According to DFT-LDA, orthorhombic Ti$_2$NbVO$_8$ [No. 47] has a magnetization M of 0.1 Bohr magnetons per atom.

According to GGA-PBEsol, Mn2Co2N [Cmmm] (+4.5% shear strain between [010] and [100]) has a magnetization M of 1.3 Bohr magnetons per atom.

At the r²SCAN level, orthorhombic NaFeHfO$_4$ [No. 26] shows a magnetization M of 0.0 Bohr magnetons per atom.

According to GGA-PBE, FePtNi2 [Pmm2] has a magnetization M of 1.2 Bohr magnetons per atom.

At the mBJ level, rhombohedral barium manganite [No. 160] (biaxially strained by +3% in the (0001) plane) shows a magnetization M of 0.2 Bohr magnetons per atom.

According to GGA-PBE, orthorhombic VHf$_2$NbO$_8$ [No. 35] has a magnetization M of 0.2 Bohr magnetons per atom.

According to r²SCAN, rhombohedral Mn$_2$SSe [No. 166] (biaxially strained by +4.5% in the (0001) plane) has a magnetization M of 0.0 Bohr magnetons per atom.

At the rVV10 level, orthorhombic Re$_5$FeSn$_2$ [No. 38] (pressure: 15 GPa) shows a magnetization M of 0.2 Bohr magnetons per atom.